Calculated properties

According to PET-MAD-S 1.6+D3(BJ) (machine-learned potential), InSH (Pm) (+2% uniaxial strain along [001]) has a volume of 22 Å³ per atom. According to SevenNet-l3i5 (machine-learned potential), Ni3Co4Ru (C2/m, #12) has a volume of 11 Å³ per atom. According to MACE-MPA-0 (machine-learned potential), MgEuSb (I4/mmm, #139) has a volume of 29 Å³ per atom. According to MACE-MPA-0 (machine-learned potential), ScGe2 (Cmcm, #63) has a volume of 19 Å³ per atom.